DFT results

PBE+D3 run on Sr2H3I (P-3m1, trigonal) finished: theoretical minimum vertical band gap = 2.927 eV
r²SCAN+rVV10 run on TaSiAs (P4/nmm), (100) surface, 5.2 Å film (remark: doubtful: it includes the strain energy of another functional's geometry) finished: surface energy σ = 2.36 J/m2
rev-vdW-DF2 run on Ge2SSe (Pmc21, orthorhombic), two-dimensional structure, 1-layer slab finished: mean nearest-neighbor separation = 2.468 Å, height difference Δz between the highest and lowest atoms = 2.504 Å, lattice constant a = 3.831 Å, unit cell dimension b = 4.284 Å
SevenNet-0 (machine-learned potential) run on CuMg2GaS4 (I-42m, tetragonal) finished: bulk modulus K = 62 GPa
GGA-PBE run on TiMoC (P3m1, trigonal) finished: elastic stiffness coefficient c44 = 13.69 GPa
AM05 run on TiMo3N4 (P-6m2, hexagonal), S atom occupying a N lattice site (S_N) (next to 3 Mo and 3 Ti), dopant: S, 25% finished: density of states N(E) averaged over approximately EF ± 0.4 eV = 0.437 states/eV per atom
GGA-PBE run on AlGaAs2(100) (P-4m2, tetragonal), 18.3-Å-thick slab finished: surface energy σ = 0.64 J/m2
revTPSS run on HfSnSSe3 (P3m1, trigonal), neutral Hf monovacancy (V_Hf), 24 atoms per supercell, pure elements as reference (remark: doubtful: it includes the strain energy of another functional's geometry) finished: formation energy E_f = 7.15 eV